Calculated properties

Formula  Space group  Method  Result
InF  Fddd, orthorhombic  r2SCAN+rVV10  V/N 21 A^3/atom
ordered Ba0.2Sr0.8S  Immm, orthorhombic  r2SCANh  computed smallest direct gap 3.52 eV; ρ 3.76 g/cc; signed distance to the hull of all other phases (positive above) 14 meV atom⁻¹